At the HSE06 ΔSCF on r²SCAN+rVV10 geometries level, a surface O atom (bonded to 3 In; 0.4 Å below the surface's top heavy atom; one of 3 alike) of adsorbate-free In2O3(111) in the bixbyite structure shows an O 1s ionization potential (IP, relative to vacuum, aligned to one experimental line) of 534.45 eV and an oxygen 1s core-electron binding energy shift (ΔCEBE) from the same level in the substrate of -0.45 eV.
According to HISS, a F substitutional on O (F_O) in α-quartz silicon dioxide (net spin 0 μB at charge +1 and 1 μB at charge 0) (remark: one charge is never the lowest (negative U); one vibration describes it poorly; such values missed their lab check) has a Huang–Rhys factor on the q = +1 potential energy surface, starting from the q = 0 structure of 56, an effective phonon frequency ħΩ for charge state +1 in the +1/0 configuration coordinate diagram of 58 meV, an effective phonon frequency ħΩ for charge state 0 in the +1/0 configuration coordinate diagram of 43 meV and a 0 K emission peak width (FWHM) for capture of a VBM hole by the 0 charge state of 0.68 eV.
According to r2SCAN meta-GGA, Nb impurity at the Σ7 (21-30)[0001] symmetric tilt grain boundary in hexagonal close-packed Ru (one solute atom per 0.61 nm²) (remark: not checked against measurements; the host has moments that may be an artifact) has an E(solute at its most stable site on either fracture surface) − E(solute on a substitutional site in bulk Ru) of -0.82 eV.
According to r²SCAN+rVV10, a free-standing (0001) film of 4 cation layers cut from wurtzite (P63mc) AlN (2×2 cell, with 3 × (F⁻ added on the positive face and H⁺ added on the negative face) per 33 Å² cell) (remark: not checked against measurements; sensitive to the arrangement of H) has a vacuum level of the positively polarized surface relative to the negatively polarized surface of 4.86 eV.
According to r²SCAN+rVV10, (2,4-dimethylpentadienyl)(ethylcyclopentadienyl)ruthenium adsorbed on bare Co(0001) (coverage 0.68 per nm², intact) (remark: partly dissociated, with a bond stretched by over 18%; at best metastable, as a reacted form is lower in r2SCAN+rVV10) has a Bader charge on the adsorbate (net, positive for electron loss) of -0.80 e, a Φ(with adsorbate) − Φ(without adsorbate) of -1.48 eV and an absolute Hirshfeld spin moment of the adsorbate of 0.14 μB.
At the rev-vdW-DF2 level, Au_5/1T-HfS2 (monolayer) (lowest form found, unreacted with the surface) (remark: the same calculation in r2SCAN+rVV10 missed its lab check) shows an energy per atom relative to the bulk metal of 1.13 eV, a binding energy per atom relative to free atoms (positive = bound) of 2.24 eV and a fragmentation energy into adsorbed clusters of 3 and 2 atoms of 1.35 eV.
At the HISS level, an O vacancy holding one H in amorphous In-Ga-Zn oxide (In:Ga:Zn = 1:1:4) (remark: a learned potential made the glass; not checked against measurements; leaves out levels buried in the valence band; some of its traps are shallow in r2SCAN, and may ionise in a larger cell) shows a standard deviation over sites of the occupied Kohn-Sham defect level, charge -1 of 0.52 eV.
At the B2GP-PLYP-D3(BJ)//ωB97X-D3(BJ) level, the GeCl3 + F⁺ + 2e⁻ channel in the electron ionization of gas-phase GeFCl3 (remark: not checked against measurements) shows a 0 K thermochemical threshold energy of 22.45 eV.
At the r2SCAN meta-GGA level, chlorine interstitial (Cl_i) in a-In-Ga-Zn-O with In:Ga:Zn = 5:1:6 (at a site where it rests at charge -1 as a chloride ion, with Cl bonded to Ga at 2.56 Å, Zn at 2.61 Å, Zn at 2.75 Å, In at 2.87 Å, In at 2.97 Å, Fermi level at the conduction band minimum, against ½Cl2) (remark: a learned potential made the glass; not checked against measurements; one site in one model) shows a defect formation energy E^f[X^q] for q = -1 of -0.66 eV.
At the transition-state theory on HSE06-D3(BJ)//r²SCAN+rVV10 level, the reaction SiH2CH3* → SiH* + CH4(g) (elimination from an adsorbed fragment; the group's CH3 leaves with one of its own H atoms) at two bonded surface atoms (Ge-SiH2CH3 and Ge-H) on H-terminated Si(110) except at the reaction site (1.25 nm² cell) (remark: not checked against measurements) shows a log₁₀ of the first-order rate constant for crossing the barrier from the start of the path, in s⁻¹, at 400 °C of -7.3, a log₁₀ of the first-order rate constant for crossing the barrier from the start of the path, in s⁻¹, at 600 °C of -2.5, a log₁₀ of the first-order rate constant for crossing the barrier from the start of the path, in s⁻¹, at 800 °C of 0.6 and a log₁₀ of the first-order rate constant for crossing the barrier from the start of the path, in s⁻¹, at 1000 °C of 2.6.
According to r²SCAN+rVV10, ZnO(10-10)-supported Ru_3 (clean surface, wurtzite phase) (lowest form found, unreacted with the surface) (remark: this method missed its lab check; rests on an intact structure that is metastable against reacting with the surface; the flat form isn't level) has an energy gain per atom on clustering of isolated adatoms (positive if clustering is favourable) of 1.48 eV and a detachment energy of one atom to an isolated adatom of 2.27 eV.
At the HSE06 on r²SCAN geometries level, ZnO:Al (P6_3mc, N_Al = 8.8×10²⁰ cm⁻³, substitutional on 2.08% of the Zn sublattice) (periodic array of neutral dopants, at the undoped r2SCAN lattice, no spin-orbit coupling) (remark: not checked against measurements) shows a Fermi energy referenced to the CBM (RBA, dopant-free host, same electron density) of 1.011 eV and a g(EF) of the undoped host in the rigid-band model at equal electron concentration of 1.7e+21 per eV per cm³.
According to r²SCAN with semicore states, an In atom (bonded to 6 O at 2.05 to 2.42 Å) in low-density a-InGaZnO4 (ρ = 4.75 g/cm³) (defect-free, quenched sample 6) (remark: such values missed their lab check, which had only other elements; a learned potential made the glass) has a ¹¹⁵In NMR quadrupolar coupling parameter C_Q of 407 MHz.
According to RPBE, a 2-atom Ru cluster on bare NiSi(010), in the setting Pnma, whose b is the shortest axis (lowest form found, including any reaction with the surface) (remark: the same calculation in r2SCAN+rVV10 missed its lab check; it reacts with the surface, and a lower structure may well be missing; the thin slab distorts; the surface is metastable, as it has a lower form) has an energy gain per atom on clustering of isolated adatoms (positive if clustering is favourable) of 0.01 eV, an energy per atom relative to the bulk metal of -0.37 eV and a binding energy per atom relative to free atoms (positive = bound) of 6.35 eV.
At the GGA-PBEsol level, C atoms randomly occupying interstitial sites in cubic cobalt disilicide in Fm-3m (12.1 per 100 lattice sites, begun on the site that a DFT search chose) (remark: the interstitials may not be on their most stable site; the lattice partly rebuilt itself on relaxing; some light atoms bonded to each other; not fully relaxed) shows a smallest nearest-neighbour separation between carbon atoms of 1.45 Å, a d_min(C–Co) of 1.73 Å, a d_min(C–Si) of 1.75 Å, a smallest nearest-neighbour separation between cobalt atoms of 2.71 Å, a d_min(Co–Si) of 2.12 Å and a smallest nearest-neighbour separation between silicon atoms of 2.34 Å.
At the r²SCAN+rVV10 level, the reaction Al(OCH3)* + F* + CH3OH(g) → Al(OCH3)2* + HF(g) at a top Al atom (originally bonded to 3 F and 3 O) on fluorinated α-Al2O3 (0001) surface with an F coverage of 10.2 nm⁻² (in a rebuilt form of the surface, 1.37 nm² cell) (remark: not checked against measurements; the starting site has a lower form; the surface has many rebuilt forms, and lower ones may exist) shows a reaction energy of the ligand's uptake of -0.13 eV.
According to B2GP-PLYP-D3(BJ)//ωB97X-D3(BJ), the gas-phase dissociative electron attachment e⁻ + B(O)Me → BO + CH3⁻ (remark: not checked against measurements) has a 0 K thermochemical threshold energy of 4.89 eV.
At the r²SCAN on HSE06 geometries level, the vacancy–N complex (V_O–N_O) in rutile stannic oxide in P42/mnm (charge +2, spin 1/2, about C2v symmetry, nucleus: O with 3 Sn at 1.96 to 2.06 Å, 3.32 Å from the atom with the most spin, mean of 2 alike) shows a ¹⁷O quadrupole coupling constant of 6.15 MHz and a spin density integrated over the atom's Voronoi cell of -0.002 electrons.
According to r²SCAN+rVV10, pyridine adsorbed on fluorinated monoclinic HfO2(001), with 7.6 bridging F per nm² (coverage 0.95 per nm², intact) (remark: not checked against measurements; one of several forms of this termination; the surface is metastable, as it has a lower form) has a binding energy to the surface (negative if bound) of -1.62 eV.
According to r²SCAN+rVV10, wurtzite GaN doped with O (12.5% of anion sites), charge-compensated by cation vacancies (4.17% of cation sites) (stress-free, Ga46N42O6 cell) (remark: not checked against measurements) has a longitudinal wave velocity along the c axis at constant electric displacement of 7.89 km s⁻¹.
According to ωB97M(2)//PBE0-D3(BJ), the gas-phase reaction Sc(NEtMe)3 + NH3 → Sc(NH2)(NEtMe)2 + HNEtMe (remark: not checked against measurements; the saddle lies below the separated products; the reactants first form a complex; the barrier from the reactants' complex may be much higher) has a one-step activation enthalpy at 298 K relative to the separated reactants of -58.3 kJ mol⁻¹.
At the HSE06-D3(BJ)//r²SCAN+rVV10 level, the reaction NH2* + FC6H4NH2 → C6H5FN* + NH3 on amorphous Si3N4 with surface densities of 4.3 NH2 and 4.3 NH per nm² (1.16 nm² cell) (remark: r2SCAN+rVV10 missed its lab check on barriers; its edge-sharing tetrahedra may be unusually reactive; one patch of a glass that a learned potential made; the slab has a lower form) shows a TS energy relative to separated reactants of 0.83 eV.
At the rev-vdW-DF2 level, subsurface N_i in Ir(100) (1.7 N atoms/nm², most stable site 2.15 to 4.3 Å deep) (remark: this method missed its lab check on pure metals; the real surface reconstructs, unlike this one) shows an energy change on absorbing one nitrogen atom from NH3 gas, leaving 3/2 H2 in the gas phase (negative if energy is released) of 3.61 eV and an energy with respect to surface-adsorbed N of 2.95 eV.
At the GGA-PBEsol level, P21/c HfO2 with 6.25% of the cations replaced by Si (clamped to the polar phase's (001) plane at -3% biaxial strain, in its own lowest orientation, one quasi-random Hf30Si2O64 cell) (remark: not checked against measurements) shows a theoretical E_gap (counting any defect levels) of 3.69 eV.